a Si dangling bond (two C, one N back bonds) with the Si exchanged for As, near the nitrided SiO2–4H-SiC(11-20) interface (0.7 Å into the 4H-SiC from interface 2) was studied in r2SCAN meta-GGA (remark: one site in one model; one charge is only metastable; the same calculation in HSE06 missed its lab check), where its +1/0 CTL referenced to the 4H-SiC VBM equals -0.23 eV, its 0/-1 CTL referenced to the 4H-SiC VBM equals 3.47 eV, its 0/-2 CTL referenced to the 4H-SiC VBM equals 3.40 eV and its -1/-2 CTL referenced to the 4H-SiC VBM equals 3.34 eV.